| Formula | Case | Theory | Remark | Binding energy of occupied level 3 counted down from the HOMO, degenerate levels counted once [eV] | Binding energy of occupied level 4 counted down from the HOMO, degenerate levels counted once [eV] |
|---|---|---|---|---|---|
| gaseous HCN | name: hydrogen cyanide | G0W0@ωB97X-D3(BJ)//ωB97X-D3(BJ) | not checked against measurements | 20.7 | 29.1 |